DFT results

r²SCAN ΔSCF run on 4H-silicon carbide, Mg_Si–O_C center, 4H polytype, charge 0, on the Si site with 4 C at 1.88 to 1.89 Å and the C site with 4 Si at 1.88 to 1.90 Å, atom: Mg with 3 C at 2.06 to 2.07 Å and 1 O at 2.12 Å, part of the defect (remark: such values missed their lab check, which had only other elements; the frozen core may make Mg's shifts 10 to 20% too large) finished: Mg 2p XPS chemical shift vs. Mg on the Si site (q = -2) = 1.74 eV, initial-state Mg 2p binding-energy shift with respect to the Mg_Si defect with charge -2 = 1.60 eV, core-hole screening contribution to the Mg 2p binding-energy shift with respect to substitutional Mg_Si with charge -2 = 0.14 eV
HSE06 ΔSCF on r²SCAN geometries run on cubic diamond (carbon), Al_C–Mg_C center, charge -1, atom: Mg with 9 C at 1.82 to 2.10 Å and 1 Al at 2.19 Å, part of the defect (remark: such values missed their lab check, which had only other elements; one k-point can split like atoms by about 0.3 eV; the frozen core may make Mg's shifts 10 to 20% too large) finished: Mg 2p XPS chemical shift vs. Mg on the C site (q = -2) = 3.83 eV
PBEsol ΔSCF on r²SCAN geometries run on MgO (Fm-3m), Hg on Mg's site, charge 0, atom: Mg with 6 O at 1.98 to 2.12 Å, 4.3 Å from the defect (remark: such values missed their lab check, which had only other elements; the frozen core may make Mg's shifts 10 to 20% too large) finished: Mg 2p core-level shift (CLS) referenced to the ideal bulk crystal = -0.23 eV
r²SCAN ΔSCF run on beta-gallium oxide, F_O–Mg_Ga center, charge 0, on the O site with 3 Ga at 1.84 to 1.94 Å and the Ga site with 6 O at 1.94 to 2.07 Å, atom: Mg with 5 O at 1.97 to 2.11 Å and 1 F at 2.11 Å, part of the defect (remark: such values missed their lab check, which had only other elements; the frozen core may make Mg's shifts 10 to 20% too large) finished: Mg 2p XPS chemical shift vs. Mg on the Ga site (q = -1) = 0.78 eV, initial-state Mg 2p binding-energy shift with respect to the Mg_Ga defect with charge -1 = 0.73 eV, core-hole screening contribution to the Mg 2p binding-energy shift with respect to substitutional Mg_Ga with charge -1 = 0.05 eV
PBEsol ΔSCF on r²SCAN geometries run on 2H-aluminum nitride, Mg_Al–Ti_Al center, charge 0, atom: Mg with 4 N at 2.01 to 2.07 Å, part of the defect (remark: such values missed their lab check, which had only other elements; the frozen core may make Mg's shifts 10 to 20% too large) finished: Mg 2p XPS chemical shift vs. Mg on the Al site (q = -1) = 0.63 eV